compound	symmetry	method	remark	HfTiN2Cl2–HfTiN2Br2 mixing energy (P21/m endmembers as reference) [meV atom⁻¹]
ordered Hf0.5Ti0.5NBr0.5Cl0.5	Pm, no. 6	LDA	doubtful: it includes the strain energy of another functional's geometry	1.796